First-principles data

Task: estimate the MACE-MPA-0 (machine-learned potential) result for VTiO4 [Pc, no. 7].
Answer: G_H 74.19 GPa, Young's modulus (Voigt–Reuss–Hill average) 191.8 GPa, ν (Hill average) 0.293, speed of sound (longitudinal, polycrystalline) 7.716 km/s, v_t (polycrystal) 4.176 km/s and elastic Debye temperature θ_D 631.8 K